Calculated properties

1. PtSbAs (space group P2₁/c): r²SCAN bare conduction-electron plasma energy E_p 2.42 eV, minimum principal-axis bare plasma energy ħω_p,min 2.20 eV, lowest bulk plasmon energy 18.98 eV, opaque-surface solar absorptance α_sol 49 %, visible light transmission (VLT) through a 10 nm film 16 %, hyperbolic window width 0.00 eV
2. V₅GeB₂ (space group I4/mcm): r²SCAN bare conduction-electron plasma energy E_p 2.93 eV, minimum principal-axis bare plasma energy ħω_p,min 2.85 eV, lowest bulk plasmon energy 21.61 eV, opaque-surface solar absorptance α_sol 44 %, visible light transmission (VLT) through a 10 nm film 23 %, hyperbolic window width 0.00 eV
3. Y₂Pt₂Al (space group Immm): r²SCAN bare conduction-electron plasma energy E_p 4.35 eV, minimum principal-axis bare plasma energy ħω_p,min 2.64 eV, lowest bulk plasmon energy 13.30 eV, −ε′/ε″ (633 nm) 0.34, opaque-surface solar absorptance α_sol 40 %, visible light transmission (VLT) through a 10 nm film 37 %
4. ordered Zr₀.₅Ti₀.₅Ni (space group R3̄m): r²SCAN bare conduction-electron plasma energy E_p 2.89 eV, minimum principal-axis bare plasma energy ħω_p,min 2.69 eV, lowest bulk plasmon energy 15.11 eV, opaque-surface solar absorptance α_sol 44 %, visible light transmission (VLT) through a 10 nm film 22 %, hyperbolic window width 0.00 eV
5. ScRhIrGa (space group Pmmm): r²SCAN bare conduction-electron plasma energy E_p 3.13 eV, minimum principal-axis bare plasma energy ħω_p,min 2.75 eV, lowest bulk plasmon energy 13.91 eV, opaque-surface solar absorptance α_sol 45 %, visible light transmission (VLT) through a 10 nm film 21 %, hyperbolic window width 0.00 eV
6. La₂Pd₃ (space group Cmce): r²SCAN bare conduction-electron plasma energy E_p 2.76 eV, minimum principal-axis bare plasma energy ħω_p,min 2.34 eV, lowest bulk plasmon energy 10.05 eV, opaque-surface solar absorptance α_sol 47 %, visible light transmission (VLT) through a 10 nm film 29 %, hyperbolic window width 0.00 eV
7. Mg₄Ir₇Ge₆ (space group Im3̄m): r²SCAN bare conduction-electron plasma energy E_p 2.63 eV, lowest bulk plasmon energy 19.95 eV, opaque-surface solar absorptance α_sol 54 %, visible light transmission (VLT) through a 10 nm film 24 %, avg. Im ε_inter for λ from 800 to 2500 nm 18
8. YRuIrSi2 (space group I-4m2): r²SCAN bare conduction-electron plasma energy E_p 4.97 eV, minimum principal-axis bare plasma energy ħω_p,min 4.28 eV, lowest bulk plasmon energy 18.61 eV, opaque-surface solar absorptance α_sol 47 %, visible light transmission (VLT) through a 10 nm film 30 %, hyperbolic window width 0.00 eV